Calculated properties

L12 HfPt₃, (1 1 1) face, slab: large / the study of adsorption in BEEF-vdW (on RPBE's structures) / standard deviation of the carbon adsorption energy over the BEEF-vdW ensemble: 0.50 eV / standard deviation of the oxygen adsorption energy over the BEEF-vdW ensemble: 0.16 eV / BEEF-vdW error estimate for the adsorption energy of carbon relative to that of oxygen: 0.55 eV
tetragonal Pd₅Se₄ [P4₂/m, no. 84], (1 1 0) face / the study of adsorption in BEEF-vdW (on RPBE's structures) / standard deviation of the carbon adsorption energy over the BEEF-vdW ensemble: 0.24 eV / BEEF-vdW ensemble standard deviation of the CH₃ adsorption energy: 0.12 eV / Bayesian error estimate (BEEF-vdW) for the difference in carbon and CH₃ adsorption energies: 0.28 eV